DFT (r2SCAN) run on YPt5Sn2 (space group Immm) finished: absorption cross section per unit volume of a small sphere in water from 400 to 700 nm = 14 μm²/μm³, absorption cross section per unit volume of a small sphere in water from 700 to 1350 nm = 5.1 μm²/μm³
DFT (r2SCAN) run on La2Pt3AuAl4 (space group #115) finished: absorption cross section per unit volume of a small sphere in water from 400 to 700 nm = 27 μm²/μm³, absorption cross section per unit volume of a small sphere in water from 700 to 1350 nm = 5.1 μm²/μm³
DFT (r2SCAN) run on CaNi2SiP (space group P4/nmm) finished: absorption cross section per unit volume of a small sphere in water from 400 to 700 nm = 28 μm²/μm³, absorption cross section per unit volume of a small sphere in water from 700 to 1350 nm = 7.0 μm²/μm³
DFT (r2SCAN) run on YMgCu2Ga2 (space group #164) finished: absorption cross section per unit volume of a small sphere in water from 400 to 700 nm = 22 μm²/μm³, absorption cross section per unit volume of a small sphere in water from 700 to 1350 nm = 4.4 μm²/μm³